Simulation summary

| formula | case | theory | remark | result |
|---|---|---|---|---|
| Si₄₀C₄₄H₆₀ model of a-SiC:H at 42 at% H | reaction Si-H + CH3OH → Si-OCH3 + H2 of one molecule with one Si-H bond, at one 1.5 Å bond picked for a low transition state and for a low product, with the attacked Si bonded to 1 H and 3 C, and the leaving H to 1 Si | r2SCAN+rVV10 | this method missed its lab check on reaction energies; the glass is a bond-switching model | change in Gibbs free energy for reaction plus byproduct release to the gas at 1 bar per gaseous species and 25 °C -1.03 eV; change in Gibbs free energy for reaction plus byproduct release to the gas at 1 bar per gaseous species and 400 °C -0.84 eV; change in Gibbs free energy for reaction plus byproduct release to the gas at 1 bar per gaseous species and 900 °C -0.64 eV |
| silicon-rich hydrogenated amorphous silicon nitride (SiN:H) with 13% H (modelled as Si52N56H16) | reaction Si-H + HCl → Si-Cl + H2 of one molecule with one Si-H bond, at one 1.48 Å bond picked as typical, with the attacked Si bonded to 1 H and 3 N, and the leaving H to 1 Si | r2SCAN+rVV10 | this method missed its lab check on reaction energies; the glass is a bond-switching model | change in Gibbs free energy for reaction plus byproduct release to the gas at 1 bar per gaseous species and 25 °C -0.82 eV; change in Gibbs free energy for reaction plus byproduct release to the gas at 1 bar per gaseous species and 400 °C -0.73 eV; change in Gibbs free energy for reaction plus byproduct release to the gas at 1 bar per gaseous species and 900 °C -0.63 eV |
| amorphous Nb2O5 | reaction Nb-O + CH3OH → Nb-OCH3 + H-O of one molecule with one Nb-O bond, at one 2.05 Å bond picked for a low transition state, with the attacked Nb bonded to 6 O, and the leaving O to 2 Nb at an angle of 135° to the bond | r2SCAN+rVV10 | this method missed its lab check on reaction energies; a learned potential made the glass; the search is unsure in glasses with a metal; the attacked bond doesn't fully break | reaction Gibbs energy at 25 °C and 1 bar partial pressure of each gas 0.41 eV; reaction Gibbs energy at 400 °C and 1 bar partial pressure of each gas 1.11 eV; reaction Gibbs energy at 900 °C and 1 bar partial pressure of each gas 1.98 eV |
| amorphous GeS₂ network | reaction S-S + HBr → S-Br + H-S of one molecule with one S-S bond, at a representative 2.06 Å bond whose attacked S binds 1 S and 1 Ge and whose leaving S binds 1 S and 1 Ge at 94° to the bond | r2SCAN+rVV10 | this method missed its lab check on reaction energies; a learned potential made the glass | reaction Gibbs energy at 25 °C and 1 bar partial pressure of each gas 0.59 eV; reaction Gibbs energy at 400 °C and 1 bar partial pressure of each gas 1.09 eV; reaction Gibbs energy at 900 °C and 1 bar partial pressure of each gas 1.74 eV |
| amorphous InGaZnO₄ network | reaction In-O + NH3 → In-NH2 + H-O of one molecule with one In-O bond, for a single typical 2.19 Å bond, target In 6-fold coordinated by O, leaving O 4-fold by In at 108°, 112° and 139° to the bond | r2SCAN+rVV10 | this method missed its lab check on reaction energies; a learned potential made the glass; other bonds change too; the search is unsure in glasses with a metal; the attacked bond doesn't fully break | reaction Gibbs energy at 25 °C and 1 bar partial pressure of each gas 2.24 eV; reaction Gibbs energy at 400 °C and 1 bar partial pressure of each gas 2.90 eV; reaction Gibbs energy at 900 °C and 1 bar partial pressure of each gas 3.73 eV |